monoclinic Cd₄Al₂Sr₃ (#12), on the lattice of Sr3Al2Sn4
functional: HISS
calculated energy gap: 0.00 eV